DFT results

According to rev-vdW-DF2, Au_4 on clean Si(100)-p(2×2) with buckled dimers (adsorption only, no surface reaction) (remark: the same calculation in r2SCAN+rVV10 missed its lab check; may include a change of the surface itself; rests on an intact structure that is metastable against reacting with the surface) has an energy of the heaped or upright form less the flat-lying form of 0.80 eV.
According to DFT-PBEsol, Rh_2/O-TiN(111) (full O layer on the next N sites) (adsorption only, no surface reaction) (remark: the same calculation in r2SCAN+rVV10 missed its lab check; rests on an intact structure that is metastable against reacting with the surface; an idealized termination) has an energy of the heaped or upright form less the flat-lying form of 1.12 eV.
According to rev-vdW-DF2, a cluster of 6 copper atoms on the (101) face of α-cristobalite SiO2 bearing 4.9 silicon-bound CH3 groups per square nanometer (adsorption only, no surface reaction) (remark: the same calculation in r2SCAN+rVV10 missed its lab check; a lower flat form between the capping groups may have been missed) has an energy of the heaped or upright form less the flat-lying form of -0.26 eV.
At the HSE06+D3(BJ)//r2SCAN+rVV10 level, cluster of 2 Ta atoms on freestanding single-layer MoS2 with one S vacancy per 16 top-layer S sites (adsorption only, no surface reaction) (remark: the same calculation in r2SCAN+rVV10 missed its lab check; only one of the forms has an atom in the vacancy; rests on an intact structure that is metastable against reacting with the surface; the flat form isn't level) shows an energy of the heaped or upright form less the flat-lying form of 4.59 eV.
According to DFT-PBEsol, Mo_5 on clean α-Al2O3(0001) (adsorption only, no surface reaction) (remark: the same calculation in r2SCAN+rVV10 missed its lab check; the program warned about an electronic state; the flat form isn't level) has an energy of the heaped or upright form less the flat-lying form of -0.47 eV.